DFT results

Calculations on Mg3MnO4 in R-3m (ion: Mg, by: vacancy, directions: 1) with a search for hops corrected in HSE06 (with a learned potential, which alone relaxed some or all structures) (remark: here with no correction for the supercell's size) yield an activation energy for magnesium migration by the vacancy mechanism along the most favourable path, calculated with HSE06 of 1.91 eV.